Calculated properties

harmonic transition-state theory on r2SCAN+rVV10//rev-vdW-DF2 run on conversion of adsorbed Rh(acac)3 and adsorbed atomic oxygen into adsorbed Rh(CH3C(O)CHC(CH2)O)(acac)2 and adsorbed OH on Rh(100), acac: acetylacetonate (remark: the same calculation in rev-vdW-DF2 missed its lab check on barriers) finished: log10 k_fwd (s⁻¹ per site, unit coverages) at 200 °C = 3.5, log10 k_fwd (s⁻¹ per site, unit coverages) at 300 °C = 5.1, log10 k_fwd (s⁻¹ per site, unit coverages) at 400 °C = 6.2, log10 of the reverse rate coefficient in s⁻¹ per surface site at 300 °C, for unit coverages of the reacting species = -13.8
harmonic transition-state theory on r2SCAN+rVV10//rev-vdW-DF2 run on reaction Ru(C2H5)Cp(CO)2* → Ru(C2H5)(CO)2* + (Cp)* on Ru(10-15) precovered with 1.8 (Cp) per nm², 1.69 nm² cell (remark: the same calculation in rev-vdW-DF2 missed its lab check on clean surfaces' barriers; the barrier may be far too high, as the path may not begin at the reactant's lowest pose; DFT didn't follow the whole path; may be too fast, as any rise to the separated fragments isn't counted) finished: log₁₀ of the forward rate constant k_f (s⁻¹) at 200 °C = -0.2, log₁₀ of the forward rate constant k_f (s⁻¹) at 300 °C = 1.8, log₁₀ of the forward rate constant k_f (s⁻¹) at 400 °C = 3.2, log10 γ (reaction probability per gas-phase collision with the surface, no blocking by the layer, 300 °C) = 0.0
harmonic transition-state theory on r2SCAN+rVV10//rev-vdW-DF2 run on the reaction MoF6* → MoF5* + F* on Mo(321) precovered with 10.8 O per nm², 1.11 nm² cell (remark: the same calculation in rev-vdW-DF2 missed its lab check on clean surfaces' barriers; the layer rearranges into a higher form than its reference, and a lower one may exist; it may split as it lands; may be too fast, as any rise to the separated fragments isn't counted; further bonds break past the saddle) finished: log₁₀ of the forward rate constant k_f (s⁻¹) at 200 °C = 9.2, log₁₀ of the forward rate constant k_f (s⁻¹) at 300 °C = 9.7, log₁₀ of the forward rate constant k_f (s⁻¹) at 400 °C = 10.1
harmonic transition-state theory on r2SCAN+rVV10//rev-vdW-DF2 run on NH3* → NH2* + H* on Ir(111) at an hfac precoverage of 1.9 nm⁻², 1.61 nm² cell, hfac: hexafluoroacetylacetonate (remark: the same calculation in rev-vdW-DF2 missed its lab check on clean surfaces' barriers) finished: log₁₀ of the forward rate constant k_f (s⁻¹) at 200 °C = -2.6, log₁₀ of the forward rate constant k_f (s⁻¹) at 300 °C = 0.1, log₁₀ of the forward rate constant k_f (s⁻¹) at 400 °C = 2.1